DFT results

An O atom (bonded to 4 Zn; 3.98 Å from the defect) at interstitial H (charge +1; as a hydroxyl; nearest metals Zn at 2.6 Å, Zn at 2.7 Å, Zn at 2.8 Å, Zn at 3.0 Å and Zn at 3.0 Å) in amorphous Ga-Zn oxide (Ga:Zn = 1:5) was studied in LAK on r2SCAN geometries (remark: such values missed their lab check; a learned potential made the glass; includes a lasting rearrangement of the glass), where its C_Q(¹⁷O) equals 1.89 MHz. CH3N(CH)CH on Ir(111) was studied in r2SCAN+rVV10//rev-vdW-DF2 (remark: the same calculation in rev-vdW-DF2 missed its lab check), where its energy of formation from CH4(g), NH3(g) and H2(g) equals 2.63 eV. Within HSE06 on r2SCAN geometries, an O atom (bonded to 1 Ga and 2 Zn; to 1 Ga and 3 Zn without the defect; 3.21 Å from the defect) at an O vacancy holding one H (charge -1; as H on metal; the missing O was bonded to 4 Zn; nearest metals Zn at 1.9 Å, Zn at 2.1 Å, Zn at 2.1 Å, Zn at 2.8 Å and Zn at 3.0 Å) in amorphous indium gallium zinc oxide with an atomic ratio of In:Ga:Zn = 1:1:4 (remark: such values missed their lab check; a learned potential made the glass; it may ionize in a larger cell; metals trap two of the electrons, and in HSE06 such forms are almost never as stable as charge +1) is found to have a C_Q(¹⁷O) of 4.28 MHz. Within ωB97M-V//ωB97X-D3(BJ), gas-phase elimination of an atomic fluorine anion from C2F5⁻ to leave C2F4 (parent molecule: pentafluoroethyl radical) (remark: not checked against measurements) is found to have a dissociation energy D_0 of 1.71 eV. A surface Hf atom (bonded to 6 O, and to F of the adsorbate; 1.1 Å below the adsorbate-free surface's top heavy atom; one of 2 alike) beside intact adsorbed MoF6 on bare, unpassivated (-111) surface of the monoclinic polymorph of HfO2 (coverage 0.76 per nm²) was studied in PBEsol ΔSCF on r2SCAN+rVV10 geometries (remark: its lab check passed, but had no case like this; at best metastable, as a reacted form is lower; less sure for a transition metal in a compound), where its XPS chemical shift of Hf 4f7/2 from the substrate component equals 0.23 eV. the aqueous reaction with reactants H2O and GeH2(SiH3)2 and products GeH2(OH)(SiH3) and SiH4 (undissociated molecules at 1 mol/L in pure water, no explicit solvent) was studied in r2SCAN-D4/SMD//B3LYP-D4 (remark: checked against only a few measurements), where its change in Gibbs energy on reaction at 25 °C equals 2.0 kJ/mol. Within harmonic transition-state theory on rev-vdW-DF2, the reaction SiCl2N(C(CH3)(NCH3))(CH3)* → SiClN(C(CH3)(NCH3))(CH3)* + Cl* on Si-terminated MnP-type RhSi(011) (axes b < a < c) (remark: this method missed its lab check on barriers) is found to have a log10 of the rate constant of the forward reaction in s⁻¹ at 200 °C of 12.3, a log10 of the rate constant of the forward reaction in s⁻¹ at 300 °C of 12.3, a log10 of the rate constant of the forward reaction in s⁻¹ at 400 °C of 12.4 and a log10(k_rev/s⁻¹) at 300 °C, per site at unit coverages of 7.0. the reaction SiClF2* → SiF2* + Cl* on Si-terminated NbSi2(10-12) was studied in optB88-vdW//rev-vdW-DF2 (remark: the same calculation in rev-vdW-DF2 missed its lab check), where its activation barrier relative to the adsorbed reactant equals 0.18 eV. Within hybrid DFT (HSE06), wurtzite AlN with 2.08% B on the cation sublattice (stress-free, one quasi-random Al47BN48 cell) (remark: this method missed its lab check) is found to have a computed band gap (counting any defect levels) of 5.6 eV. An O_i-H_i pair in ordered Hf0.5Zr0.5O2 in Pc (polar orthorhombic phase, Hf and Zr in alternate (001) planes, charge 0, spin 1/2, about C1 symmetry, nucleus: Zr with 8 O at 2.08 to 2.25 Å, 2.23 Å from the atom with the most spin) was studied in hybrid DFT (HSE06) (remark: this charge is never the stable one), where its CQ(⁹¹Zr) equals 23.6 MHz, its asymmetry of the EFG tensor equals 0.51, its spin density integrated over the atom's Voronoi cell equals -0.011 electrons, its l = 0 projected spin population in the atom's PAW sphere equals -0.002 electrons, its p-projected spin magnetization within the atom's PAW sphere equals -0.001 electrons and its d-projected spin magnetization within the atom's PAW sphere equals -0.008 electrons. S on the Al site at the coincidence interface between IrAl(110) and Ta-terminated TaN(0001) in the WC structure (one solute atom per 1.14 nm², matched at 9:16 surface cells, rotated by 5.9°, TaN strained by -0.4% and -4.2%) was studied in DFT (PBEsol) (remark: the same calculation in r2SCAN missed its lab check; an idealized interface, with no sites tried inside the TaN; the conductor would break within itself first), where its change in Griffith work of interfacial separation per solute atom (Rice-Wang, negative if embrittling), solute on the TaN fracture surface equals -2.29 eV. Within optB88-vdW//rev-vdW-DF2, the dissociation of adsorbed CoH(PF3)3 into adsorbed CoH(PF3)2 and PF3 on the Si-terminated CoSi2(111) surface (remark: the same calculation in rev-vdW-DF2 missed its lab check) is found to have an activation barrier relative to the adsorbed reactant of 0.78 eV. Within LAK on r2SCAN geometries, a Zn atom (neighbours O at 1.95, 1.97, 2.06 and 2.10 Å; nearest metal In at 2.94 Å; 4.24 Å from the defect) at interstitial H (charge 0; as H on metal; nearest metals Zn at 1.8 Å, In at 2.3 Å, In at 2.8 Å, Zn at 3.0 Å and Ga at 3.1 Å) in amorphous indium gallium zinc oxide with an atomic ratio of In:Ga:Zn = 3:1:2 (remark: a learned potential made the glass; the structure isn't a minimum in HSE06; the isotropic part lacks core polarization; this form is never the stable one in HSE06) is found to have a ⁶⁷Zn isotropic hyperfine parameter A_iso of 8.1 MHz, a smallest-magnitude principal value of the ⁶⁷Zn hyperfine tensor of 7.0 MHz, a ⁶⁷Zn HFC tensor principal value of intermediate magnitude of 7.4 MHz and a ⁶⁷Zn hyperfine coupling Azz (largest-magnitude principal value) of 9.8 MHz. the elementary step W(CH3NCH2)* → W* + CH3NCH2* on the Si-terminated (112) surface of the tetragonal polymorph of WSi2 was studied in rev-vdW-DF2 (remark: this method missed its lab check; an earlier saddle may be higher), where its activation barrier relative to the adsorbed reactant equals 1.49 eV. A Na_i-C_Si pair in α-quartz silica in P3221 (charge 0, C1 symmetry, local vibrational mode: the 2nd highest of 2, in a phonon gap) was studied in DFT (r2SCAN) (remark: its lab check passed, but had no case like this; may lie within the host's longitudinal optical band), where its harmonic frequency equals 893 1/cm, its ω_harm (¹²C → ¹³C at the defect's C) equals 886 1/cm and its harmonic vibrational frequency with ¹⁸O substituted for ¹⁶O at an O site 1.39 Å from the defect C atom equals 885 1/cm. oxygen diffusing along a symmetric Σ3 (111)[1-10] tilt boundary in FCC aluminum was studied in DFT (r2SCAN) (remark: this method missed its lab check), where its ΔE_seg (reference: most stable solute site in bulk Al, negative = segregation favored) equals 0.00 eV.